First-principles data

| formula | space group | system | method | result |
|---|---|---|---|---|
| indium aluminum fluoride (In$_{2}$AlF$_{9}$) | P321 | - | r²SCAN | formation energy -3.13 eV/atom |
| chalcopyrite CuAlS2 | I-42d | carriers: electrons | a thermal average over PBEsol's bands (fitted to HSE06's) | electrons' conductivity mass on HSE06's bands 0.364 mₑ |
| RbLiCdO2 | C2/m | - | r²SCAN | volume 16.2 Å³/atom |
| potassium silver bismuth chloride (K$_{2}$AgBiCl$_{6}$) | R3 | - | HSE06 | theoretical band gap 3.36 eV |
| potassium silver arsenide (KAg$_{2}$As) | Pmmn | - | HSE06 with spin-orbit coupling | theoretical band gap 0.00 eV |
| manganese iron boride (Mn$_{2}$FeB$_{4}$) | Immm | - | r²SCAN | largest atomic moment 2.50 μB; magnetisation 1.48 T; size of the spin polarisation at Fermi level 14 %; lead of parallel spins over the best other order 75.7 meV per magnetic atom |
| YbCdSn intermetallic | P$\bar{6}$2m | - | PBEsol, quasi-harmonic to first order | mean linear thermal expansion at 300 K by PBEsol 18.0 10⁻⁶/K; mean Grüneisen parameter at 300 K by PBEsol 1.73; thermal pressure coefficient at 300 K by PBEsol 2.88 MPa/K |
| YMg$_{2}$Ru$_{2}$ intermetallic | I4/mmm | wavelength: 633, thickness: 10 | PBEsol, from the optical spectrum | plasma energy of the free electrons 4.40 eV |